GeSO3 (P21/m) by GGA-PBEsol → density 3.446 g/cm³, mean distance to the nearest neighbour 1.648 Å, lattice constant a 4.497 Å, lattice constant b 5.228 Å, lattice constant c 6.640 Å, β of the conventional cell 109.5 °
Re<sub>3</sub>N (P-6m2), (11-20) biaxial strain, ε = +3% by GGA-PBEsol → volume 12.6 Å³ per atom